Calculations on L21 AlRu₂Ti with DFT (PBEsol) yield a density of states within about 0.2 eV of the Fermi level of 0.882 states/eV per atom, a mean Fermi velocity of 3.385 10⁵ m/s, a Drude plasma energy (mean over directions) of 4.879 eV and a resistivity times mean free path, ρλ (mean over directions) of 8.148 10⁻¹⁶ Ω m².

With r2SCAN meta-GGA, we obtain for TiB₂ (titanium boride) (P6/mmm) (lattice fixed to that of VB₂) a density of states within about 0.2 eV of the Fermi level of 0.092 states/eV per atom.

With r2SCAN meta-GGA, we obtain for PtCd (P4/mmm) a density of states within about 0.2 eV of the Fermi level of 0.257 states/eV per atom.

Calculations on Sb2Al2P3As (P3m1) with LAK yield a density of states within about 0.2 eV of the Fermi level of 0.366 states/eV per atom.

Calculations on AlB2-type B₂Sc (P6/mmm) (pressurized to 3 GPa) with DFT (PBEsol) yield a density of states within about 0.2 eV of the Fermi level of 0.304 states/eV per atom, a mean Fermi velocity of 6.105 10⁵ m/s, a Drude plasma energy (mean over directions) of 5.712 eV, a Drude plasma energy (in the basal plane) of 5.847 eV, a Drude plasma energy (along c) of 5.431 eV and a resistivity times mean free path, ρλ (mean over directions) of 9.574 10⁻¹⁶ Ω m².

Calculations on CNNb₂ (P4/mmm) with LDA (VWN) yield a density of states within about 0.2 eV of the Fermi level of 0.415 states/eV per atom and a mean Fermi velocity of 8.321 10⁵ m/s.

Calculations on the La-Cu compound LaCu₂ (P6/mmm) (+2.4% [0001] uniaxial strain, lateral dimensions fixed) with DFT-LDA yield a density of states within about 0.2 eV of the Fermi level of 0.591 states/eV per atom, a mean Fermi velocity of 5.554 10⁵ m/s, an energy relative to the unstrained cell of 3.142 meV/atom and a uniaxial stress, positive in tension of 2.026 GPa.

With WC, we obtain for Hf2VN3 (P-3m1) (on the lattice of Hf2ZrN3) a density of states within about 0.2 eV of the Fermi level of 0.533 states/eV per atom.

With DFT (PBEsol), we obtain for the Rh-Ga compound RhGa₃ (Pm-3m) (lattice fixed to that of RhAl₃) a density of states within about 0.2 eV of the Fermi level of 0.528 states/eV per atom.

With DFT-LDA, we obtain for body-centered cubic V (pressurized to 12 GPa) a density of states within about 0.2 eV of the Fermi level of 1.583 states/eV per atom, a mean Fermi velocity of 4.465 10⁵ m/s, a Drude plasma energy (mean over directions) of 9.236 eV and a resistivity times mean free path, ρλ (mean over directions) of 3.097 10⁻¹⁶ Ω m². When V (Im-3m) at ambient pressure is measured, the plasma energy is 5.29 eV (from infrared Drude fit, optical).

Calculations on Zr2RuN (P63/mmc) with r2SCAN meta-GGA yield a density of states within about 0.2 eV of the Fermi level of 0.347 states/eV per atom, a shear modulus (Hill average) of 87.58 GPa, a Young's modulus (Hill average) of 229.0 GPa, an elastic constant C11 of 336.5 GPa, an elastic constant C12 of 111.1 GPa and an elastic constant C13 of 125.8 GPa.

Calculations on rock-salt HfN (Fm-3m) with r2SCAN meta-GGA yield a density of states within about 0.2 eV of the Fermi level of 0.295 states/eV per atom and a mean Fermi velocity of 11.28 10⁵ m/s.

With DFT (PBEsol), we obtain for TiTaW2 (Cmm2) a density of states within about 0.2 eV of the Fermi level of 1.108 states/eV per atom, a mean Fermi velocity of 3.699 10⁵ m/s, a shear modulus (Hill average) of 75.51 GPa, a Young's modulus (Hill average) of 203.7 GPa, a Drude plasma energy (mean over directions) of 5.970 eV and a resistivity times mean free path, ρλ (mean over directions) of 6.731 10⁻¹⁶ Ω m².

With LDA (VWN), we obtain for ordered Hf₀.₇₅Ti₀.₂₅N (Pm-3m) a density of states within about 0.2 eV of the Fermi level of 0.368 states/eV per atom.

Calculations on InAuPdSn (P3m1) with DFT (PBE) yield a density of states within about 0.2 eV of the Fermi level of 0.537 states/eV per atom and a mean Fermi velocity of 7.548 10⁵ m/s.

Calculations on AsAlNP (Pmm2) (on the lattice of GaAlNP) with optB88-vdW yield a density of states within about 0.2 eV of the Fermi level of 0.254 states/eV per atom and a mean Fermi velocity of 5.959 10⁵ m/s.

Calculations on D022 Al₃Ti (I4/mmm) (pressurized to 3 GPa) with DFT-LDA yield a density of states within about 0.2 eV of the Fermi level of 0.426 states/eV per atom and a mean Fermi velocity of 4.634 10⁵ m/s.

With rev-vdW-DF2, we obtain for Ti₃Sb (titanium antimonide) (P6₃/mmc) a density of states within about 0.2 eV of the Fermi level of 1.425 states/eV per atom.

With AM05, we obtain for rock-salt NbC (Fm-3m) a density of states within about 0.2 eV of the Fermi level of 0.363 states/eV per atom, a mean Fermi velocity of 8.096 10⁵ m/s, a Drude plasma energy (mean over directions) of 7.483 eV and a resistivity times mean free path, ρλ (mean over directions) of 7.142 10⁻¹⁶ Ω m².

Calculations on ZnPt (P-6m2) with PW91 yield a density of states within about 0.2 eV of the Fermi level of 0.475 states/eV per atom, a mean Fermi velocity of 7.422 10⁵ m/s, a Drude plasma energy (mean over directions) of 7.784 eV, a Drude plasma energy (in the basal plane) of 7.122 eV, a Drude plasma energy (along c) of 8.964 eV and a resistivity times mean free path, ρλ (mean over directions) of 7.519 10⁻¹⁶ Ω m².

Calculations on Zr₃NbN₄ (zirconium niobium nitride) (Pm-3m) (lattice fixed to that of Ti₃NbN₄) with DFT (PBE) yield a density of states within about 0.2 eV of the Fermi level of 0.333 states/eV per atom.

With DFT (PBE), we obtain for B2 ScCd (Pm-3m) a density of states within about 0.2 eV of the Fermi level of 1.071 states/eV per atom and a mean Fermi velocity of 3.295 10⁵ m/s.

With DFT (PBEsol), we obtain for alpha-Al a density of states within about 0.2 eV of the Fermi level of 0.379 states/eV per atom, a mean Fermi velocity of 15.05 10⁵ m/s, an elastic constant C11 of 124.9 GPa, an elastic constant C12 of 62.13 GPa and an elastic constant C44 of 42.11 GPa. When Al (Fm-3m) is measured, the C11 is 108.2 GPa (fcc, single crystal, 298 K), the C12 is 62 GPa (fcc) and the C44 is 28.5 GPa (fcc).

With DFT (PBEsol), we obtain for the Ti-Ru-Cu compound Ti₂RuCu (P4/mmm) a density of states within about 0.2 eV of the Fermi level of 0.972 states/eV per atom, a mean Fermi velocity of 2.577 10⁵ m/s, a shear modulus (Hill average) of 67.00 GPa, a Young's modulus (Hill average) of 179.1 GPa, an elastic constant C11 of 282.2 GPa and an elastic constant C12 of 147.8 GPa.